First-principles data

[harmonic transition-state theory on r2SCAN+rVV10//rev-vdW-DF2] reaction Ru(tmm)* → Ru(CH2C(CH)CH2)* + H* on Ru(0001) precovered with 11.8 O per nm², 1.02 nm² cell, tmm: trimethylenemethane (remark: the same calculation in rev-vdW-DF2 missed its lab check on clean surfaces' barriers; the layer rearranges into a higher form than its reference, and a lower one may exist): log10 of the rate constant of the forward reaction in s⁻¹ at 200 °C = -4.4, log10 of the rate constant of the forward reaction in s⁻¹ at 300 °C = -1.4, log10 of the rate constant of the forward reaction in s⁻¹ at 400 °C = 0.6, log10 of the reverse rate constant in s⁻¹ at 300 °C, per site at unit coverages = 6.2
[optB88-vdW//rev-vdW-DF2] the reaction SiClCH3* → CH3* + SiCl* on Si-terminated C54-TiSi2(111) (remark: not checked against measurements): energy change of the surface reaction, each species adsorbed on its own = 0.52 eV
[HSE06 at r2SCAN's lattice] monoclinic HfO2, complex formed by Si substituting for Hf and Sc substituting for Hf, charge -1, C1 symmetry, local vibrational mode: the 2nd highest of 2, mainly a stretch of O-Si (remark: its lab check passed, but had no case like this; may lie within the host's longitudinal optical band): harmonic wavenumber ν̃ = 862 1/cm
[PBE0-D3(BJ)//ωB97X-D3(BJ)] gaseous AlHCl2, name: dichlorohydridoaluminium: IP_vert = 11.48 eV, adiabatic ionisation energy = 10.93 eV